Calculated properties

We ran DFT (PBEsol) on the point defect Cd_Al (4-fold site) in orthorhombic LaAl (Cmcm) (6.25% Cd substitution) and found that its electronic density of states near the Fermi level (within about 0.4 eV) is 0.702 states/eV per atom.
When the neutral point defect V_Rh (site 2 of 4) in orthorhombic Ir3Rh5 (Pmm2) (calculated in a cell of 32 atoms) is calculated with HSEsol, the electronic density of states near the Fermi level (within about 0.4 eV) is 0.851 states/eV per atom.
We ran DFT-LDA on the point defect Pb_Pt in hexagonal Pt2Sn3 (P6_3/mmc) (25% Pb substitution) and found that its electronic density of states near the Fermi level (within about 0.4 eV) is 0.389 states/eV per atom.
We ran AM05 on the neutral point defect S_i in monoclinic ordered In1.5Ga0.5S2Te (Cm) (calculated in a cell of 30 atoms) and found that its electronic density of states near the Fermi level (within about 0.4 eV) is 0.033 states/eV per atom.
We ran DFT (PBEsol) on monoclinic Sc6Zn6Sn2Si (C2/m) and found that its electronic density of states near the Fermi level (within about 0.4 eV) is 0.703 states/eV per atom and its energy of mixing ΔE_mix (reference states: Sc2Zn2Sn and Sc2Zn2Si, both in space group Cmmm) is 10.91 meV/atom.
We ran DFT (PBEsol) on the point defect N_O (site 1 of 2) in tetragonal Nb4O5 (P4_2/nmc) (2.5% N substitution) and found that its electronic density of states near the Fermi level (within about 0.4 eV) is 0.324 states/eV per atom.
When the neutral point defect V_Ca in tetragonal CaCoGa6 (P4/mmm) (calculated in a cell of 32 atoms) is calculated with DFT (PBEsol), the electronic density of states near the Fermi level (within about 0.4 eV) is 0.461 states/eV per atom.
When Fe substituting for Ru in Sc2RuAgC (P4/mmm) (1 in 6) is calculated with r2SCAN meta-GGA, the electronic density of states near the Fermi level (within about 0.4 eV) is 0.505 states/eV per atom, the spin polarization near E_F is -5.89 %, the total spin magnetic moment of the cell is 0.953 Bohr magnetons and the largest local spin magnetic moment μ_spin is 1.739 Bohr magnetons.